First-principles data

An Y-on-Hf substitution paired with a F-on-O substitution (Y_{Hf}–F_{O}) in HfO₂ (hafnium oxide) (space group #29) (lowest formation energy configuration for each q) was studied in DFT (r2SCAN) (remark: not checked against measurements), where its minimum principal component of the elastic dipole tensor for q = 0 (positive = expansive) equals 6.5 eV, its median of the three elastic dipole tensor eigenvalues for the defect with charge 0 (positive when the crystal tends to expand) equals 8.8 eV and its largest eigenvalue of the defect force-dipole tensor at charge 0 (positive when the defect expands the lattice) equals 12.9 eV.
Within CCSD(T)//ωB97X-D3(BJ), the gas-phase ligand exchange NiCl2 + SiH3N(CH3)2 → Ni(N(CH3)2)Cl + SiH3Cl (remark: not checked against measurements; a large T1 diagnostic) is found to have an enthalpy change of the reaction at 298 K of 15.2 kJ mol⁻¹.